Simulation summary

Q: What does PBEsol give for calcium magnesium dioxide (space group Pmmn) ((001) in-plane biaxial strain of +0.8%)?
A: The volume is 11.6 Å³ per atom.

Q: What does PBEsol give for Br₆Na₂PbSr (space group R3)?
A: The volume is 32.9 Å³ per atom.